DFT results

orthorhombic LaMoN3 (Ama2, no. 40) / BEEF-vdW / median optical transition energy: 4.518 eV